Computed values

* Sr4CdHgAs4 [Cm]: PET-OMat-S (machine-learned potential) (remark: without LO-TO splitting) ω_max(Γ) 166 cm^-1
* V3IrGeSi3 [R3], on the lattice of Co3IrGeSi3: GGA-PBEsol (remark: without LO-TO splitting) ω_max(Γ) 534 cm^-1
* Ba2AuCu [R3m, no. 160], uniaxial strain ∥ [1-100]: +2.4%, transverse dimensions constant: PET-OMAD-S (machine-learned potential) (remark: without LO-TO splitting) ω_max(Γ) 137 cm^-1
* TiPt6Pd [P4/mmm, no. 123], (001) in-plane biaxial strain of +2%, no out-of-plane cell relaxation: GGA-PBEsol (remark: without LO-TO splitting) ω_max(Γ) 182 cm^-1
* Cs3Au2Br [Immm, no. 71], at 1 gigapascals: GGA-PBEsol (remark: without LO-TO splitting) ω_max(Γ) 95 cm^-1
* Ti4AlC2S [P-6m2]: MACE-MPA-0 (machine-learned potential) (remark: without LO-TO splitting) ω_max(Γ) 526 cm^-1
* HfTiAg4Al2 [P-6m2]: GGA-PBEsol (remark: without LO-TO splitting) ω_max(Γ) 300 cm^-1
* FeAl2Si [P63/mmc, no. 194]: SevenNet-l3i5 (machine-learned potential) (remark: without LO-TO splitting) ω_max(Γ) 375 cm^-1
* ZnH2CdO2Cl2 [P3m1, no. 156]: BEEF-vdW (remark: without LO-TO splitting) ω_max(Γ) 3740 cm^-1
* Y2In2GaN5 [R-3m, no. 166], under biaxial strain of -1.5% in the (10-10) plane: r²SCAN (remark: without LO-TO splitting) ω_max(Γ) 612 cm^-1
* TiAl3-type Pd3In [I4/mmm, no. 139], at 2.5 gigapascals: HSE06 (remark: without LO-TO splitting) ω_max(Γ) 207 cm^-1
* NaAsS2 [C2/c, no. 15]: GGA-PBEsol (remark: without LO-TO splitting) ω_max(Γ) 353 cm^-1
* ZrNi2Cu3 [P6/mmm, no. 191]: HSE03 (remark: without LO-TO splitting) ω_max(Γ) 353 cm^-1
* MgScIrPb [F-43m, no. 216]: GGA-PBEsol (remark: without LO-TO splitting) ω_max(Γ) 282 cm^-1
* HfZrCN [P-6m2, no. 187]: GGA-PBEsol (remark: without LO-TO splitting) ω_max(Γ) 693 cm^-1
* Hg6S2Te3Se [Cm]: PET-MAD-S 1.6 (machine-learned potential) (remark: without LO-TO splitting) ω_max(Γ) 240 cm^-1